crystal; space group; case; functional; remark; result; experimental value
intermetallic WRuAl; P3112, trigonal; on the lattice of WCuAl; PBEsol+DMFT; -; "largest long-lived d-shell local moment in the paramagnetic state 0.107 μB; maximum short-time (τ = 0) d-shell moment 1.505 μB; quasi-particle mass in units of the bare band mass 1.097"; -
Zn3S2Se; I-4m2, tetragonal; -1.5% biaxial strain in the (100) plane; BLYP+D3(BJ); -; "ΔE vs. the undeformed cell 3.917 meV/atom; average in-plane stress (tensile positive) -1.850 GPa"; -
white tin (Sn); -; +3% uniaxial strain along [110], other dimensions held; GGA-PBEsol; -; "density of electronic states g(E) within roughly 0.2 eV on either side of the Fermi level 0.491 states/eV per atom; ⟨v_F⟩ 12.64 10⁵ m/s; isotropically averaged Drude plasma energy 9.000 eV; ρ_0λ averaged over transport directions 8.428 10⁻¹⁶ Ω m²; ΔE vs. the undeformed cell 5.637 meV/atom; applied uniaxial stress (σ > 0 for tension) 2.189 GPa"; -
intermetallic Ag3Cu; I4/mmm, tetragonal; -; r²SCAN+rVV10; -; E_f 0.09 eV per atom; -
Ge2TeS2; Cc, monoclinic; -; HSE06 hybrid DFT; -; Debye temperature derived from elastic moduli 124.1 K; -
GeBi2Te4; R-3m, rhombohedral; -1.5% uniaxial strain along [1-100]; r²SCAN+rVV10; -; minimum optical phonon frequency ω_min at the Γ point (imaginary modes negative) 28.48 cm-1; -
intermetallic BaRhGa; P4/nmm, tetragonal; -; GGA-PBEsol; -; incompressibility 28 GPa; -
H4SnNCl3; R3; -; HSE06 hybrid DFT; -; minimum optical phonon frequency ω_min at the Γ point (imaginary modes negative) 45.88 cm-1; -
tetradymite Bi2Te2S; -; -; r²SCAN+rVV10; without LO-TO splitting; highest optical phonon frequency at Γ 203 cm-1; -
Ga3AlAs3N; Pmm2, orthorhombic; -; r2SCAN meta-GGA; -; E_f -0.44 eV per atom; -
barium strontium calcium sulfide (BaSr3Ca2S6); Cm, monoclinic; -; HSE06 hybrid DFT; -; "m_h* (harmonic average over directions) 0.534 m_e; enthalpy of mixing ΔH_mix from the P-3m1 end members Ba2CaS3 and Sr2CaS3 7.466 meV/atom"; -
intermetallic CaLa2Cu; R-3m, rhombohedral; -; HSE06 hybrid DFT; -; theoretical E_gap 0.00 eV; -
Ba2Sr2InGa3Al4; I4mm, tetragonal; +1.5% shear strain between [110] and [001]; GGA-PBEsol; without LO-TO splitting; highest optical phonon frequency at Γ 262 cm-1; -
ZnAlBTe4; I-4, tetragonal; -; GGA-PBEsol; -; "minimum optical phonon frequency ω_min at the Γ point (imaginary modes negative) 63.20 cm-1; ε_∞ (isotropic average) 9.254; orientationally averaged refractive index in the long-wavelength limit 3.042; extraordinary minus ordinary refractive index 0.023"; -
Pb2SiGe3; Cm; -; r²SCAN+SOC; -; average volume per atom 27.7 Å³ per atom; -
B5N4P; I-4; -; GGA-PBEsol; -; incompressibility 310 GPa; -
InScCu2O2Te2; P4mm, tetragonal; -; GGA-PBEsol; -; average volume per atom 17.3 Å³ per atom; -
intermetallic MnPt2; Immm, orthorhombic; on the lattice of VPt2; GGA-PBEsol; -; "density of electronic states g(E) within roughly 0.2 eV on either side of the Fermi level 1.181 states/eV per atom; ⟨v_F⟩ 3.394 10⁵ m/s; DOS spin polarization near E_F 49.46 %; max. atomic spin moment m_s 3.302 μB"; -
MgO; R3m; -; HSE06 hybrid DFT; -; theoretical smallest valence-to-conduction band gap at the same k-point 5.238 eV; MgO (Fm-3m): band gap = 7.7 eV (approximate)
NaAlAsH; P63mc, hexagonal; +2% uniaxial strain along [11-20]; r2SCAN meta-GGA; -; average Poisson strain -0.514 %; -
Ba3As2P; P-62m, hexagonal; -; r²SCAN+D3(BJ); -; theoretical E_gap 0.63 eV; -
B3 BeSe; -; -; r2SCAN meta-GGA; -; average volume per atom 17.2 Å³ per atom; -
Ta3TiCN3; P4mm, tetragonal; -; r2SCAN meta-GGA; -; density of electronic states g(E) within roughly 0.2 eV on either side of the Fermi level 0.389 states/eV per atom; -
HfNb2CN2; Immm, orthorhombic; on the lattice of HfZr2CN2; PBEsol+DMFT; -; "largest long-lived d-shell local moment in the paramagnetic state 0.033 μB; maximum short-time (τ = 0) d-shell moment 1.637 μB; quasi-particle mass in units of the bare band mass 1.095"; -